[r2SCAN meta-GGA] CrGe₂ in I4/mmm: bulk modulus = 61 GPa